{"formula": "Au2 In1 Mg1 Zn1", "sg": "P3m1", "xc": "r2SCAN+SOC", "D(E) averaged from about 0.2 eV below to about 0.2 eV above E_F [states/eV per atom]": 0.242}
{"formula": "Ca1 Cu2 Ga1 Si1", "sg": "I4mm", "xc": "DFT (PBEsol)", "D(E) averaged from about 0.2 eV below to about 0.2 eV above E_F [states/eV per atom]": 0.402, "Hill shear modulus [GPa]": 37.25, "aggregate Young's modulus Y (VRH) [GPa]": 98.10, "elastic tensor component C11 [GPa]": 159.3, "elastic tensor component C12 [GPa]": 30.10, "elastic tensor component C13 [GPa]": 71.23}
{"formula": "Si1 Y2", "sg": "R-3m", "xc": "DFT (LDA)", "D(E) averaged from about 0.2 eV below to about 0.2 eV above E_F [states/eV per atom]": 1.303, "average Fermi velocity [10⁵ m/s]": 2.246}
{"formula": "inverse Heusler Fe2CoSi", "sg": "F-43m", "case": "+0.75% biaxial strain in the (001) plane", "xc": "SCAN+rVV10", "D(E) averaged from about 0.2 eV below to about 0.2 eV above E_F [states/eV per atom]": 0.359, "average Fermi velocity [10⁵ m/s]": 4.449, "degree of spin polarisation around E_F [%]": 48.89, "max. atomic spin moment m_s [μB]": 2.773, "total energy per atom referenced to zero strain [meV atom⁻¹]": 1.351, "half-trace of the in-plane stress tensor (compression negative) [GPa]": 2.476}
{"formula": "ordered NbAs0.25P0.75", "sg": "Pmm2", "case": "(001) in-plane biaxial strain of -1.5%", "xc": "DFT (PBEsol)", "D(E) averaged from about 0.2 eV below to about 0.2 eV above E_F [states/eV per atom]": 0.161, "total energy per atom referenced to zero strain [meV atom⁻¹]": 8.676, "half-trace of the in-plane stress tensor (compression negative) [GPa]": -5.751}
{"formula": "Al3 Cu2 Ti1", "sg": "Pm", "xc": "DFT (r2SCAN)", "D(E) averaged from about 0.2 eV below to about 0.2 eV above E_F [states/eV per atom]": 0.356, "intraband plasma frequency ω_p (isotropic average) [eV]": 4.915, "orientationally averaged ρλ figure of merit [10⁻¹⁶ Ω m²]": 13.40}
{"formula": "C2 V1 W1", "sg": "R-3m", "xc": "DFT (r2SCAN)", "D(E) averaged from about 0.2 eV below to about 0.2 eV above E_F [states/eV per atom]": 0.519, "average Fermi velocity [10⁵ m/s]": 5.804, "intraband plasma frequency ω_p (isotropic average) [eV]": 7.377, "ħω_p,ab [eV]": 7.428, "c-axis unscreened plasma energy [eV]": 7.274, "orientationally averaged ρλ figure of merit [10⁻¹⁶ Ω m²]": 5.793}
{"formula": "C2 Hf1 W1 Zr1", "sg": "R3m", "xc": "DFT (r2SCAN)", "D(E) averaged from about 0.2 eV below to about 0.2 eV above E_F [states/eV per atom]": 0.281}